Computed values

Q: What does r2SCAN meta-GGA give for MnHg₂Te₃ [Cm] (sheared by +4.5% between the [010] and [001] axes)?
A: The magnetic moment is 0.00 μB/atom.